First-principles data

r²SCAN predicts that Ag4GeZn2 (space group Cmmm, no. 65) has a ΔE_f of 0.09 eV/atom.